First-principles data

1. Σ83 (735)[11-2] symmetric tilt grain boundary in fcc Au: PBEsol + Landauer transport (remark: the same calculation in r2SCAN missed its lab check) specific resistance 0.321 fΩ m², mean electron reflection probability 21.8 %, area-normalized Landauer conductance 0.6797 ×10¹⁵ S/m²
2. the bcc W(110) / 15.8 O atoms per nm² / bcc W(110) junction, listed from the bottom up, close-packed rows parallel: LAK + Landauer transport (remark: the same calculation in r2SCAN missed its lab check on sharp joins of pure metals; an idealized interface) specific resistance 5.91 fΩ m², mean electron reflection probability 80.5 %, area-normalized Landauer conductance 0.1361 ×10¹⁵ S/m²
3. the Σ89 (994)[1-10] symmetric tilt grain boundary in bcc Mo: PBEsol + Landauer transport (remark: the same calculation in r2SCAN missed its lab check) specific resistance 0.762 fΩ m², mean electron reflection probability 48.5 %, area-normalized Landauer conductance 0.6358 ×10¹⁵ S/m²
4. asymmetric 43.1° grain boundary (3 -15 5)/(13 -9 3) (Σ37) in fcc Cu: r²SCAN + Landauer transport (remark: this method missed its lab check) specific resistance 0.206 fΩ m², R̄ (incident from (3 $\bar{1}$5 5) grain) 18.5 %, R̄ (incident from (13 $\bar{9}$ 3) grain) 19.7 %, area-normalized Landauer conductance 0.9252 ×10¹⁵ S/m²
5. asymmetric 51.7° grain boundary (6 -8 5)/(2 0 -1) (Σ25) in L12 Al3Sc: r²SCAN + Landauer transport (remark: this method missed its lab check on pure metals' clean boundaries) specific resistance 2.05 fΩ m², R̄ (incident from (6 $\bar{8}$ 5) grain) 52.7 %, R̄ (incident from (2 0 $\bar{1}$) grain) 54.6 %, area-normalized Landauer conductance 0.2618 ×10¹⁵ S/m²
6. the CsCl-type NiAl(110) / 3.4 F atoms per nm² / CsCl-type NiAl(110) junction, listed from the bottom up, close-packed rows parallel: LAK + Landauer transport (remark: the same calculation in r2SCAN missed its lab check on sharp joins of pure metals; an idealized interface) specific resistance 0.820 fΩ m², mean electron reflection probability 45.7 %, area-normalized Landauer conductance 0.5567 ×10¹⁵ S/m²
7. the hcp Ru(0001) / 3.5 F atoms per nm² / hcp Ru(0001) junction, listed from the bottom up, close-packed rows parallel: LAK + Landauer transport (remark: the same calculation in r2SCAN missed its lab check on sharp joins of pure metals; an idealized interface) specific resistance 0.217 fΩ m², mean electron reflection probability 27.1 %, area-normalized Landauer conductance 1.245 ×10¹⁵ S/m²
8. fcc Ir(111) / one sheet of h-BN / fcc Ir(111) junction, listed from the bottom up, matched at 13:16:13 surface cells, strained by up to 1.2%, each crystal's close-packed rows turned from the last one's by 14° then 14°, the two leads twinned, taking the sheet's zigzag rows: r²SCAN + Landauer transport (remark: this method missed its lab check on sharp joins of pure metals; an idealized interface) specific resistance 5.99 fΩ m², mean electron reflection probability 91.8 %, area-normalized Landauer conductance 0.1532 ×10¹⁵ S/m²
9. the Σ17 (334)[1-10] symmetric tilt grain boundary in CsCl-type RuAl: LAK + Landauer transport (remark: the same calculation in r2SCAN missed its lab check on pure metals' clean boundaries) specific resistance 0.987 fΩ m², mean electron reflection probability 57.7 %, area-normalized Landauer conductance 0.5845 ×10¹⁵ S/m²
10. the fcc Cu(111) / FeB-type HfSi(010) junction, listed from the bottom up, matched at 12:2 surface cells, strained by up to 2.3%, each crystal's close-packed rows turned from the last one's by 1°: PBEsol + Landauer transport (remark: the same calculation in r2SCAN missed its lab check on sharp joins of pure metals; an idealized interface) specific resistance 4.49 fΩ m², mean electron reflection probability for incidence from the lower Cu 86.7 %, R̄ for electrons incident from the upper HfSi 45.7 %, area-normalized Landauer conductance 0.1475 ×10¹⁵ S/m²
11. the hcp Ru(0001) / C40 NbSi2(0001) junction, listed from the bottom up, matched at 3:1 surface cells, strained by up to 1.2%, close-packed rows parallel: LAK + Landauer transport (remark: the same calculation in r2SCAN missed its lab check on sharp joins of pure metals; an idealized interface; a lower structure may exist) specific resistance 3.45 fΩ m², mean electron reflection probability for incidence from the lower Ru 88.7 %, R̄ for electrons incident from the upper NbSi$_2$ 43.4 %, area-normalized Landauer conductance 0.1915 ×10¹⁵ S/m²
12. Ir2Si-terminated MnP-type IrSi(101) / 7.3 Cl atoms per nm² / Ir2Si-terminated MnP-type IrSi(101) junction, order bottom → top, close-packed rows parallel, leads in twin relation: PBEsol+SOC + Landauer transport (remark: the same calculation in r2SCAN missed its lab check on sharp joins of pure metals; an idealized interface; may not be converged) specific resistance 9.39 fΩ m², mean electron reflection probability 70.1 %, area-normalized Landauer conductance 0.07460 ×10¹⁵ S/m²
13. antiphase boundary on (0 0 1) with displacement vector 1/2[1 0 0] in fluorite PtAl2: PBEsol + Landauer transport (remark: the same calculation in r2SCAN missed its lab check on pure metals' clean boundaries) specific resistance 0.464 fΩ m², mean electron reflection probability 30.1 %, area-normalized Landauer conductance 0.6484 ×10¹⁵ S/m²
14. bcc Mo(110) / Zr-terminated P6/mmm Zr4Al3(10-10) junction, layers bottom-up, 12:3 surface cells, max. strain 2.9%, close-packed directions parallel: r²SCAN + Landauer transport (remark: this method missed its lab check on sharp joins of pure metals; an idealized interface) specific resistance 3.86 fΩ m², mean electron reflection probability for incidence from the lower Mo 84.8 %, R̄ for electrons incident from the upper Zr$_4$Al$_3$ 49.6 %, area-normalized Landauer conductance 0.1742 ×10¹⁵ S/m²
15. Σ5 (001) twist grain boundary in fcc Al: PBEsol + Landauer transport (remark: the same calculation in r2SCAN missed its lab check) specific resistance 0.223 fΩ m², mean electron reflection probability 25.6 %, area-normalized Landauer conductance 1.147 ×10¹⁵ S/m²
16. the Σ25 (534)[11-2] symmetric tilt grain boundary in bcc Ta: LAK + Landauer transport (remark: the same calculation in r2SCAN missed its lab check) specific resistance 0.654 fΩ m², mean electron reflection probability 51.7 %, area-normalized Landauer conductance 0.7899 ×10¹⁵ S/m²
17. boundary in a bicrystal of WC-type MoP twinned on (10$\bar{1}$5): LAK + Landauer transport (remark: the same calculation in r2SCAN missed its lab check on pure metals' clean boundaries; a lower structure may exist) specific resistance 1.85 fΩ m², mean electron reflection probability 57.1 %, area-normalized Landauer conductance 0.3086 ×10¹⁵ S/m²
18. HCP Ti (0001)/BCC Mo (110) heterostructure, the lowest in energy of 3 small samples, listed from the bottom up, matched at 14:15 surface cells, strained by up to 0.7%, close-packed rows parallel, with about 50% of the atoms exchanged at random between the two interfacial planes: PBEsol + Landauer transport (remark: the same calculation in r2SCAN missed its lab check on sharp joins of pure metals; the mixing is imposed, and needn't be stable; may not be converged; its magnetic state is unsure) specific resistance 2.16 fΩ m², mean electron reflection probability for incidence from the lower Ti 57.4 %, R̄ (incident from top Mo) 74.6 %, area-normalized Landauer conductance 0.3049 ×10¹⁵ S/m²
19. Ir/Ir via interface, fcc (001) on both sides, with 3.4 O atoms/nm² at the interface, bottom layer named first, in-plane close-packed directions parallel: PBEsol + Landauer transport (remark: the same calculation in r2SCAN missed its lab check on sharp joins of pure metals; an idealized interface) specific resistance 0.204 fΩ m², mean electron reflection probability 29.4 %, area-normalized Landauer conductance 1.441 ×10¹⁵ S/m²
20. Σ33 (714)[11-2] symmetric tilt grain boundary in CsCl-type RhAl: PBEsol + Landauer transport (remark: the same calculation in r2SCAN missed its lab check on pure metals' clean boundaries) specific resistance 3.51 fΩ m², mean electron reflection probability 60.7 %, area-normalized Landauer conductance 0.1729 ×10¹⁵ S/m²
21. bcc W(110)/melt-quenched W$_5$Si$_3$/bcc W(110) junction with a W$_5$Si$_3$ thickness of about 10 Å, lowest-energy of 3 small samples, layers listed bottom to top, close-packed rows parallel: LAK + Landauer transport (remark: the same calculation in r2SCAN missed its lab check on sharp joins of pure metals; a learned potential made the glass; the film has at least partly crystallized) specific resistance 3.53 fΩ m², mean electron reflection probability 71.2 %, area-normalized Landauer conductance 0.2015 ×10¹⁵ S/m²
22. Σ3 (110)/(114)[1-10] asymmetric tilt grain boundary in rock-salt TiC: LAK + Landauer transport (remark: the same calculation in r2SCAN missed its lab check on pure metals' clean boundaries; may depend on the cell's size) specific resistance 15.5 fΩ m², R̄ (incident from (110) grain) 83.4 %, R̄ (incident from (114) grain) 83.3 %, area-normalized Landauer conductance 0.05366 ×10¹⁵ S/m²
23. HCP Ru (0001)/BCC Mo (110) heterostructure, bottom layer named first, 15:14 surface-cell coincidence, residual strain ≤ 1.4%, close-packed rows at 11° to those of the preceding crystal: PBEsol + Landauer transport (remark: the same calculation in r2SCAN missed its lab check; an idealized interface) specific resistance 0.791 fΩ m², mean electron reflection probability for incidence from the lower Ru 59.8 %, R̄ (incident from top Mo) 45.5 %, area-normalized Landauer conductance 0.6656 ×10¹⁵ S/m²
24. 1/2[1 $\bar{1}$ 1] APB on the (3 1 0) plane of CsCl-type ScAl: LAK + Landauer transport (remark: the same calculation in r2SCAN missed its lab check on pure metals' clean boundaries; without spin, though a magnetic state lies lower; may not be converged) specific resistance 2.67 fΩ m², mean electron reflection probability 49.9 %, area-normalized Landauer conductance 0.1869 ×10¹⁵ S/m²
25. (307)[010] symmetric tilt GB in C11b-structure MoSi$_2$: LAK + Landauer transport (remark: the same calculation in r2SCAN missed its lab check on pure metals' clean boundaries; sensitive to the cell, as the crystal has few channels) specific resistance 11.6 fΩ m², mean electron reflection probability 58.4 %, area-normalized Landauer conductance 0.05025 ×10¹⁵ S/m²
26. the fcc Rh(111) / 7.1 N atoms per nm² / fcc Rh(111) junction, listed from the bottom up, close-packed rows parallel, the two leads twinned: LAK + Landauer transport (remark: the same calculation in r2SCAN missed its lab check on sharp joins of pure metals; an idealized interface) specific resistance 0.598 fΩ m², mean electron reflection probability 57.0 %, area-normalized Landauer conductance 0.9529 ×10¹⁵ S/m²
27. bcc Mo(110) / Y-terminated C15 Al2Y(111) junction, bottom layer named first, 23:6 surface-cell coincidence, residual strain ≤ 1.5%, close-packed rows at 9° to those of the preceding crystal: r²SCAN + Landauer transport (remark: this method missed its lab check on sharp joins of pure metals; an idealized interface) specific resistance 2.19 fΩ m², mean electron reflection probability for incidence from the lower Mo 77.4 %, R̄ for electrons incident from the upper Al$_2$Y 37.8 %, area-normalized Landauer conductance 0.2629 ×10¹⁵ S/m²
28. C49 ZrSi2(001) / 7 atomic planes of N-terminated rock-salt TiN(111) / C49 ZrSi2(001) junction, bottom layer first, near-coincidence cell with 4, 15 and 4 surface unit cells, strain no more than 3.8%, twist angles between neighbouring crystals' close-packed directions θ$_1$ = 5°, θ$_2$ = 5°: PBEsol + Landauer transport (remark: the same calculation in r2SCAN missed its lab check on sharp joins of pure metals; an idealized interface; may not be converged; a lower structure may exist) specific resistance 7.98 fΩ m², mean electron reflection probability 75.6 %, area-normalized Landauer conductance 0.09484 ×10¹⁵ S/m²
29. iridium in place of aluminum at an asymmetric 52.2° Σ75 (3 $\bar{4}$ 0)/(2 $\bar{1}$1 10) grain boundary in IrAl with the CsCl structure, most stable configuration found, antisite areal density 2.98 nm⁻²: r²SCAN + Landauer transport (remark: this method missed its lab check on pure metals' clean boundaries; may not be converged) specific resistance 8.51 fΩ m², R̄ (incident from (3 $\bar{4}$ 0) grain) 72.3 %, R̄ (incident from (2 $\bar{1}$1 10) grain) 72.6 %, area-normalized Landauer conductance 0.08515 ×10¹⁵ S/m²
30. bcc W(110) / 4 atomic planes of hcp Ti(0001) / hcp Ru(0001) junction, bottom layer first, near-coincidence cell with 10, 9 and 12 surface unit cells, strain no more than 3.8%, twist angles between neighbouring crystals' close-packed directions θ$_1$ = 0°, θ$_2$ = 29°: r²SCAN + Landauer transport (remark: this method missed its lab check on sharp joins of pure metals; an idealized interface) specific resistance 3.24 fΩ m², mean electron reflection probability for incidence from the lower W 69.7 %, R̄ (incident from top Ru) 86.1 %, area-normalized Landauer conductance 0.2401 ×10¹⁵ S/m²
31. hcp Ru(0001) / 4 atomic planes of hcp Re(0001) / hcp Ru(0001) junction, lowest layer listed first, strain within 1.3%, close-packed rows parallel: LAK + Landauer transport (remark: the same calculation in r2SCAN missed its lab check on sharp joins of pure metals; an idealized interface) specific resistance 0.613 fΩ m², mean electron reflection probability 50.4 %, area-normalized Landauer conductance 0.8222 ×10¹⁵ S/m²
32. hcp Ru(0001) / L12 Al3Li(111) junction, layers bottom-up, 4:1 surface cells, max. strain 2.3%, close-packed directions parallel: LAK + Landauer transport (remark: the same calculation in r2SCAN missed its lab check on sharp joins of pure metals; an idealized interface) specific resistance 1.47 fΩ m², mean electron reflection probability for incidence from the lower Ru 74.1 %, R̄ for electrons incident from the upper Al$_3$Li 53.1 %, area-normalized Landauer conductance 0.4328 ×10¹⁵ S/m²